Computed values

[r²SCAN] Ti3Sn (Pm-3m): calculated bandgap = 0.0 eV
[r2SCAN+rVV10] B2 ThTe: calculated bandgap = 0.0 eV
[r²SCAN] Zr6CoBi2 (P-62m): calculated bandgap = 0.0 eV
[r²SCAN] MnPdGe (P-62m): calculated bandgap = 0.0 eV
[DD-RSH-CAM with spin-orbit coupling] Sc2TeO6 (P321): calculated bandgap = 6.6 eV
[HSE] ordered BePbAs0.5P1.5 (C2): calculated bandgap = 0.6 eV
[HSE] BaMg5Sb4 (P-3m1): calculated bandgap = 0.8 eV
[HSE] BaAs2P (C2/m): calculated bandgap = 0.9 eV